First-principles data

Q: What does PET-OMat-S (machine-learned potential) give for ZrIr2Co (C2/m)?
A: The elastic constant C44 is 169.2 GPa, the Poisson's ratio (Hill average) is 0.261, the longitudinal speed of sound in a polycrystal is 5.262 km/s, the transverse speed of sound in a polycrystal is 2.993 km/s and the elastic Debye temperature is 402.9 K.

Q: What does MACE-MPA-0 (machine-learned potential) give for InB₄N₄P (R3m) (remark: doubtful: it relaxed to a cell whose proportions differ from the given one's by over 8%)?
A: The elastic constant C44 is 71.99 GPa and the Poisson's ratio (Hill average) is 0.309.

Task: estimate the MACE-MPA-0 (machine-learned potential) result for Sn₂Ge₃SeTe₄ (R3m).
Answer: elastic constant C44 12.26 GPa, Poisson's ratio (Hill average) 0.302, longitudinal speed of sound in a polycrystal 2.744 km/s, transverse speed of sound in a polycrystal 1.461 km/s and elastic Debye temperature 157.3 K

Task: estimate the PET-OMat-S (machine-learned potential) result for In₃CuAl₃Ge₂ (P6̄2m).
Answer: elastic constant C44 24.82 GPa, highest zone-centre vibration of the computed cell 253.6 cm⁻¹, Poisson's ratio (Hill average) 0.329, longitudinal speed of sound in a polycrystal 3.775 km/s, transverse speed of sound in a polycrystal 1.907 km/s and elastic Debye temperature 235.0 K

Q: What does CHGNet 0.3.0 (machine-learned potential) give for Y₃PSb₂ (Fmmm)?
A: The elastic constant C44 is 0.79 GPa, the Poisson's ratio (Hill average) is 0.432, the longitudinal speed of sound in a polycrystal is 3.350 km/s, the transverse speed of sound in a polycrystal is 1.155 km/s and the elastic Debye temperature is 129.2 K.

Task: estimate the PET-OMAD-S (machine-learned potential) result for Ti₂WCu (P4/mmm).
Answer: elastic constant C44 47.76 GPa, Poisson's ratio (Hill average) 0.364, longitudinal speed of sound in a polycrystal 4.657 km/s, transverse speed of sound in a polycrystal 2.156 km/s and elastic Debye temperature 294.4 K

Q: What does PBEsol give for β-NaS?
A: The elastic constant C44 is 13.72 GPa, the Poisson's ratio (Hill average) is 0.262, the longitudinal speed of sound in a polycrystal is 4.774 km/s, the transverse speed of sound in a polycrystal is 2.710 km/s and the elastic Debye temperature is 322.3 K.

Q: What does PET-OMat-S (machine-learned potential) give for W₃Cr₂ (P4/mmm)?
A: The elastic constant C44 is 107.7 GPa, the Poisson's ratio (Hill average) is 0.304, the longitudinal speed of sound in a polycrystal is 5.358 km/s, the transverse speed of sound in a polycrystal is 2.843 km/s and the elastic Debye temperature is 389.1 K.